Q: What does DFT-PBEsol give for Ba2SrTi3O9 in P-3m1 (remark: doubtful: it includes the strain energy of another functional's geometry)?
A: The mixing energy relative to BaTiO3 and SrTiO3 in the Pm-3m structure is 4.017 meV atom⁻¹.